{"formula": "the gas-phase dissociative ionization e⁻ + AlMe2(OCH2CF3) → AlMe2⁺ + OCH2CF3 + 2 e⁻", "xc": "CCSD(T)//ωB97X-D3(BJ)", "remark": "not checked against measurements", "Eth (thermochemical, 0 K) [eV]": 11.46}
{"formula": "uncovered (111) face of copper", "case": "surface Cu atom (bonded to 9 Cu, and to O of the adsorbate; 0.1 Å above the adsorbate-free surface's top heavy atom; one of 3 alike) beside the adsorbed product of the step MoO2Cl2 → MoOCl2* + O*, θ = 1.14 nm⁻²", "xc": "r2SCAN+rVV10", "remark": "not fully relaxed in its magnetic state; the product may have lower forms", "minimum bond distance r_min(Cu–Cu) [angstrom]": 2.47, "largest bond length d(Cu–Cu) [angstrom]": 2.66, "copper–oxygen bond distance to the adsorbate [angstrom]": 1.87}
{"formula": "silylation channel of the gas-phase IrCl(CO)3 + SiHCl3 reaction leading to Ir(SiCl3)(CO)3 + HCl", "xc": "r2SCAN-D4//ωB97X-D3(BJ)", "remark": "not checked against measurements", "relative enthalpy ΔH of the singlet TS in step 2 of 2 at 298 K (separated reactants as zero) [kJ/mol]": 30.9}
{"formula": "SiO2 on Si(111)", "case": "Si atom (bonded to 3 O at 1.62 to 1.65 Å and 1 Si at 2.33 Å; 1.5 Å from the defect's centre; 1.7 Å into the amorphous SiO2 from the interface) at an O vacancy (charge 0; 2.5 Å into the amorphous SiO2 from the interface) in a stack", "xc": "r2SCAN ΔSCF on HSE06 geometries", "remark": "atoms' shifts narrowly missed their lab check; one small model of the interface; the frozen core made Si's shifts 12% too large in test molecules", "Si 2p core-level shift relative to the same atom in the defect-free structure [eV]": -0.69}
{"formula": "InGaZnO4 (amorphous, surface OH: 6.9 nm⁻²)", "case": "band of the O-H stretch of OH bonded to Ga (one mode per cell) at the reacting site after the step O-H* + O-AlMe2* → (O)2AlMe* + CH4 (earlier: AlMe3 monomer binds at O-H and loses Me as CH4), 1.2 nm² surface cell", "xc": "DFT-PBEsol", "remark": "one small patch, and a learned potential made the glass; another conformer than in r2SCAN+rVV10; the product may have lower forms", "mean length of the bonds involved in the stretch [angstrom]": 0.972}
{"formula": "rearranged form of amorphous HfO2 with F, then modified (added HF: 1.7 per nm²)", "case": "recoil ejection of HfF5 from the surface, kick along the outward normal to the group HfF5 as a whole with ligands that it shared with its neighbours, which has 1 Hf-O and 4 F-Hf bonds to the surface and whose Hf lies 1.84 Å below the highest atom, 1.19 nm² cell at 0 K, one trajectory after a recoil of 10.25 eV, the departing fragment being the kicked atoms with any ligands that hung on them, less any that have broken away", "xc": "r2SCAN molecular dynamics", "remark": "may be off, as the trajectory didn't conserve energy well; a learned potential made the glass", "m_sph of the departing fragment at t = 221.8 fs [Bohr magnetons]": 0.00, "m_sph of the departing fragment at t = 283.3 fs [Bohr magnetons]": 0.00, "m_sph of the departing fragment at t = 355.3 fs [Bohr magnetons]": 0.00}
{"formula": "Rh(cod)Cp adsorbed on Rh(100)", "case": "cod: 1,5-cyclooctadiene", "xc": "detailed balance with unit sticking on rev-vdW-DF2", "remark": "this method missed its lab check on binding energies", "log10 k_des (s⁻¹) at 200 °C": -3.4, "log10 k_des (s⁻¹) at 300 °C": 0.2, "log10 k_des (s⁻¹) at 400 °C": 2.7}
{"formula": "gas-phase ligand exchange Ru(EtCp)(dmpd) + AlCl3 → Ru(dmpd)Cl + Al(EtCp)Cl2", "case": "dmpd: 2,4-dimethylpentadienyl", "xc": "ωB97M-V//ωB97X-D3(BJ)", "Eckart κ(T) for the highest transition state at T = 100 °C": 1, "Eckart κ(T) for the highest transition state at T = 200 °C": 1, "Eckart κ(T) for the highest transition state at T = 300 °C": 1, "Eckart κ(T) for the highest transition state at T = 400 °C": 1}